Ca₂Ir₄ZnP₃ (P4̄m2), neutral Zn_P (5-fold site), 30 atoms per supercell, pure elements as reference
functional: r²SCAN
formation energy: 1.2 eV